Calculated properties

| Crystal | Symmetry | System | Method | Remark | Electronic density of states near the Fermi level (within about 0.4 eV) [states/eV per atom] |
|---|---|---|---|---|---|
| WVS4 | P-6m2 | Bi substituting for V, 1 in 4 | PBE+D3(BJ) | doubtful: the average over energy may be far from the value at the Fermi level itself, and can even change the other way | 0.346 |